Simulation summary

At the HSE06 on r2SCAN geometries level, Tl-doped 3C-SiC (F-43m) with 3.12% of the C sites substituted (1.5×10²¹ cm⁻³) (periodic array of neutral dopants, at the undoped r2SCAN lattice, no spin-orbit coupling) (remark: not checked against measurements) shows a computed mean energy of the second-lowest majority-spin Tl p level in the gap (above the valence band edge) of 1.89 eV, a computed bottom of the second-lowest majority-spin Tl p level in the gap (above the valence band edge) of 1.89 eV, a computed top of the second-lowest majority-spin Tl p level in the gap (above the valence band edge) of 1.89 eV, a filling of the second-lowest majority-spin Tl p level in the gap of 100 % and a share on Tl of the second-lowest majority-spin Tl p level in the gap of 30 %.